Computed values

| Compound | Space group | System | Functional | Remark | Result |
|---|---|---|---|---|---|
| antiferrodistortive strontium titanate | - | substitutional Rh on the Ti site, charge 0, spin 1/2, about C1 symmetry, nucleus: Sr with 12 O at 2.64 to 2.88 Å, 3.36 Å from the atom with the most spin | DFT-HSE06 | some of the distortion may be the host's own; the isotropic part lacks core polarization | ⁸⁷Sr A-tensor principal component with the smallest absolute value -0.27 MHz; ⁸⁷Sr A-tensor principal component (second largest in magnitude) -0.36 MHz; ⁸⁷Sr A-tensor principal value A3 (ordered by increasing magnitude) -0.90 MHz |
| reaction Ru(tmm)(CO)3* → Ru(CH2C(CH)CH2)(CO)3* + H* on Al/Ru-terminated RuAl(110) | - | tmm: trimethylenemethane | harmonic transition-state theory on optB88-vdW//rev-vdW-DF2 | the same calculation in rev-vdW-DF2 missed its lab check on barriers | log10 of the fraction of gas-phase collisions with the surface that lead to reaction at 300 °C 0.0 |
| (101)-oriented alpha-cristobalite SiO2 with 4.9 Q3 Si-OH surface sites per nm² | - | band of the rock of CH3 bonded to Si (mixed with the antisymmetric Si-C stretch of CH3 bonded to Si; the 3rd highest in wavenumber of 3 such; one mode per cell) at the reacting site after the step O-H* + SiMe3(OEt) → O-SiMe2(OEt)* + CH4, 1.6 nm² per periodic cell | rev-vdW-DF2 | such values missed their lab check in r2SCAN+rVV10; the product may have lower forms | harmonic frequency 677 cm-1 |
| Pd (isolated adatom) on HfO2 (monoclinic, bare (-111) face) | - | - | r2SCAN+rVV10 | this method missed its lab check on metal adatoms | adsorption energy referenced to the isolated gas-phase atom (negative if bound) -2.379 eV |
| hydroxyl-terminated α-Al2O3(0001), 15.3 bridging OH per nm² | - | reaction O-H* + (O)2SiHCl* → (O)3SiH* + HCl (later ligand exchange; following O-H* + SiHCl3 → O-SiHCl2* + HCl and then O-H* + O-SiHCl2* → (O)2SiHCl* + HCl; the grafted Si is bonded to two O of the surface), in-plane supercell area 1.37 nm² | ωB97M-V//r2SCAN+rVV10 | not checked against measurements | reaction energy with products at infinite separation 0.88 eV |
| ordered Hf0.5Zr0.5O2 | Pc | complex of substitutional N on the O site and substitutional Ga on the Hf site, polar orthorhombic phase, Hf and Zr in alternate (001) planes, charge +3, spin 1/2, on the O site with 1 Hf and 2 Zr at a mean 2.11 Å, about C1 symmetry, nucleus: N with 2 O at 1.30 to 1.35 Å and 1 Ga at 1.93 Å, part of the defect and with the most spin | r2SCAN on HSE06 geometries | - | CQ(¹⁴N) 4.66 MHz; integrated spin magnetization in the atom's Voronoi volume 0.520 electrons |
| amorphous Ga-Zn oxide (Ga:Zn = 2:1) | - | O atom (bonded to 2 Ga and 1 Zn; 2.68 Å from the defect) at an O vacancy (charge 0; the missing O was bonded to 3 Ga; nearest metals Ga at 1.6 Å, Ga at 1.7 Å, Zn at 3.4 Å, Zn at 3.4 Å and Ga at 3.5 Å) | DFT-r2SCAN | such values missed their lab check; a learned potential made the glass; includes a lasting rearrangement of the glass | ¹⁷O C_Q 5.11 MHz; asymmetry parameter η of the electric field gradient tensor 0.16 |
| Re(0001) clean surface | - | reaction NH3 → NH2* + H* (dissociative adsorption), in-plane supercell area 1.05 nm² | transition-state theory on rev-vdW-DF2//r2SCAN+rVV10 | r2SCAN+rVV10 missed its lab check on barriers | lg(r/s⁻¹) per free surface site, gas → TS, 1 Torr, 300 °C 2.7; lg(r/s⁻¹) per free surface site, gas → TS, 1 Torr, 400 °C 2.7; log10 k (s⁻¹) for barrier crossing from the adsorbed state, 100 °C -0.5; log10 k (s⁻¹) for barrier crossing from the adsorbed state, 200 °C 2.3; log10 k (s⁻¹) for barrier crossing from the adsorbed state, 300 °C 4.1; log10 k (s⁻¹) for barrier crossing from the adsorbed state, 400 °C 5.4 |
| zircon (ZrSiO4) | - | substitutional Zn on the Si site | DD-RSH-CAM | - | ZPL (e⁻ capture at q = -1) 5.32 eV; E_rel (e⁻ capture at q = -1) 1.54 eV; ⟨ħω⟩ (e⁻ capture, initial q = -1) 55 meV; S (Huang–Rhys, lower bound) for e⁻ capture at q = -1 28.1; classical electron capture barrier for charge state -1 2.31 eV; PL band maximum ħω_max for radiative capture of a CBM electron in charge state -1 3.77 eV |
| 3-atom In cluster on the β-Si3N4(10-10) surface terminated by 4.5 NH2 and 4.5 NH per nm² | - | most favorable stacked or standing-up configuration | r2SCAN+rVV10 | may include a change of the surface itself | r_min(In-In) within the cluster 2.84 angstrom; shortest distance to a surface N atom 2.37 angstrom; Bader charge transfer from the cluster to the support (positive when the cluster loses electrons) 0.02 e; sum of the Hirshfeld spin moments of the cluster atoms 0.9 μB; adhesion energy relative to the free cluster frozen in its supported geometry (positive = bound) 1.46 eV |
| gaseous GaCp2 | - | name: bis(cyclopentadienyl)gallium | ωB97M-V//ωB97X-D3(BJ) | not checked against measurements | IE_ad 5.69 eV |
| C (carbon) | Fd-3m | Mo interstitial, minimum-energy geometry along the jump path | DFT-r2SCAN | this method missed its lab check | Ω_rel at q = 0 23.2 Å^3 |
| ordered Mg0.25Zn0.75Se | P-43m | substitutional P on the Se site, chemically ordered alloy | r2SCAN with HSE06 band edges + a polaron self-interaction correction | may be too deep; the host's gap may be too narrow; this method missed its lab check | (0/-1) CTL above the VBM 0.93 eV; (0/-1) CTL below the CBM 1.71 eV |
| SiH2I adsorbed on the Si-terminated (112) surface of tetragonal WSi2 precovered with Si at 14.5 nm⁻² | - | slab cell with a surface area of 1.24 nm² | r2SCAN+rVV10//rev-vdW-DF2 | the same calculation in rev-vdW-DF2 missed its lab check on clean surfaces; an adsorbed state may be short-lived; the search may have missed a lower arrangement of the layer | formation energy (gas-phase references: SiH4, HI, H2) -1.93 eV |
| H-covered Ge(001)-2×1 | - | reaction Si2H6(g) + H* → Si2H5* + H2(g) (exchange with a surface group; the molecule's Si atom gives one of its own H atoms to the leaving group, and takes the surface's) at a surface Ge atom, 2.56 nm² cell | rev-vdW-DF2//r2SCAN+rVV10 | not checked against measurements | Ea from the adsorbed state 2.09 eV; transition state energy with respect to the isolated reactants 1.74 eV; Ea,rev (from adsorbed products) 2.28 eV; effective energy barrier including the desorption step (largest climb from any state to any later state) 2.09 eV |
| O vacancy with added NH near the interface of amorphous Al2O3 on ZnO(11-20) | - | d_int = 0.5 Å (in a-Al2O3, from interface #1) | DFT-r2SCAN | one site in one model; not checked against measurements | binding energy with respect to a gas-phase NH radical, positive when bound, with charge q = 0 before and after 6.15 eV |
| SiO2 on 4H-SiC(1-100) | - | C atom (bonded to 1 H at 1.10 Å and 3 Si at 1.81 to 1.84 Å; bonded to the added H; 0.7 Å into the 4H-SiC from the interface) at interstitial H (charge -1; 1.7 Å into the 4H-SiC from the interface) in a stack | r2SCAN ΔSCF on HSE06 geometries | atoms' shifts narrowly missed their lab check; one small model of the interface | EB(C 1s) − ⟨EB⟩(C 1s inside defect-free 4H-SiC) -0.79 eV |
| GaP(110) clean surface | - | neutral B atom on Ga's site, in-plane supercell area 1.25 nm² | HSE06-D3(BJ)//r2SCAN+rVV10 | r2SCAN+rVV10 missed its lab check | E_seg(6→surface), negative = favourable -0.14 eV; segregation energy, 6th atomic layer → 2nd atomic layer (negative = favourable) -0.17 eV; total-energy difference E_3rd layer − E_6th layer -0.06 eV; E_seg, 6th → 4th layer (negative if favorable) -0.03 eV |
| NbN(100), starting from the clean surface, with 5.2 N per nm² each exchanged for 3 F | - | 0.78 nm² slab cell | r2SCAN+rVV10 | a rebuilt layer, which a real surface needn't reach; from a provisional projection; the slab may be too thin | mean ICOHP for F-Nb pairs where the added F binds to 2 Nb -3.46 eV; mean F-Nb bond order (ICOBI) for added F bonded to 2 Nb 0.38 |
| cleavage of Si3H8* into SiH3SiH2SiH2* and H* on the (111) face of Ni/Si-terminated NiSi predosed with 1.3 iPr-amd per square nanometre | - | 1.54 nm² cell, iPr-amd: N,N'-diisopropylacetamidinate | harmonic transition-state theory on RPBE//rev-vdW-DF2 | getting through the layer probably has a higher barrier | log10 kb (s⁻¹ per site, unit coverages) at 300 °C 6.9; base-10 logarithm of the reaction probability per incident gas molecule at 300 °C, if not blocked by the layer -13.2 |
| amorphous Ga2O3 | - | O atom (bonded to 3 Ga; 3.15 Å from the defect) at interstitial H (charge +1; as a hydroxyl; nearest metals Ga at 2.4 Å, Ga at 2.5 Å, Ga at 2.7 Å, Ga at 3.0 Å and Ga at 3.5 Å) | HSE06 on r2SCAN geometries | such values missed their lab check; a learned potential made the glass; includes a lasting rearrangement of the glass | ¹⁷O C_Q 6.20 MHz |
| α-gallium nitride | - | complex of substitutional P on the N site and substitutional B on the Ga site, charge +1, spin 1/2, about Cs symmetry, nucleus: N with 1 B at 1.58 Å and 3 Ga at 2.00 to 2.09 Å, 2.87 Å from the atom with the most spin | DD-PBE0 on HSE06 geometries | this charge is never the stable one | ¹⁴N isotropic hyperfine coupling constant 8.91 MHz; ¹⁴N dipolar HFCC A_dip (A∥ = A_iso + 2A_dip) 5.08 MHz; CQ(¹⁴N) -1.05 MHz; integrated spin magnetization in the atom's Voronoi volume 0.096 electrons |
| 4H-SiC | P63mc | Cl on C's site next to P on Si's site, 4H polytype, charge +2, on the C site with 4 Si at 1.89 Å and the Si site with 4 C at 1.89 to 1.90 Å, atom: C with 1 P at 1.80 Å and 3 Si at 1.91 to 1.92 Å, 1.8 Å from the defect | PBEsol ΔSCF on r2SCAN geometries | such values missed their lab check | carbon 1s core-electron binding energy minus its value at the same site in the defect-free lattice 1.33 eV; C 1s core-level shift with respect to the site-averaged pristine bulk value 1.31 eV |
| reaction Rh(acac)(cod)* → Rh(cod)* + acac* on Rh(211) precovered with 11.2 B per nm² | - | 1.78 nm² cell, acac: acetylacetonate, cod: 1,5-cyclooctadiene | harmonic transition-state theory on rev-vdW-DF2 | this method missed its lab check on clean surfaces' barriers; the surface itself rearranges; may be too fast, as any rise to the separated fragments isn't counted | log10 of the forward rate constant in s⁻¹ at 200 °C 9.6; log10 of the forward rate constant in s⁻¹ at 300 °C 10.2; log10 of the forward rate constant in s⁻¹ at 400 °C 10.7 |